First-principles data

With time-dependent LDA, we obtain for monoclinic Li2CrI6 (C2/m) a main peak position of the TDDFT energy-loss function of 17.1 eV. Calculations on tetragonal EuPt3B (P4mm) with time-dependent LDA yield a main peak position of the TDDFT energy-loss function of 32.4 eV. Calculations on Tc2B2C (P63/mmc) with time-dependent LDA yield a main peak position of the TDDFT energy-loss function of 28.4 eV. Calculations on K2LiAlH6 (Fm-3m) with time-dependent LDA yield a main peak position of the TDDFT energy-loss function of 13.2 eV. Calculations on tetragonal ReIr3B2 (I4/mmm) with time-dependent LDA yield a main peak position of the TDDFT energy-loss function of 29.0 eV. With time-dependent LDA, we obtain for orthorhombic NbReB2 (Amm2) a main peak position of the TDDFT energy-loss function of 25.7 eV. With time-dependent LDA, we obtain for CsLi2P (Pmmn) a main peak position of the TDDFT energy-loss function of 18.8 eV. Calculations on Li2Se (Pnma) with time-dependent r2SCAN yield a main peak position of the TDDFT energy-loss function of 16.0 eV. Calculations on hexagonal MoRuP2 (P63/mmc) with time-dependent LDA yield a main peak position of the TDDFT energy-loss function of 23.8 eV. With time-dependent r2SCAN, we obtain for trigonal Co2Ir7C (P-3m1) a main peak position of the TDDFT energy-loss function of 33.6 eV. With time-dependent LDA, we obtain for orthorhombic MoTc3Al2B4 (Pmm2) a main peak position of the TDDFT energy-loss function of 23.9 eV. With time-dependent LDA, we obtain for WNi4 (I4/m) a main peak position of the TDDFT energy-loss function of 27.3 eV.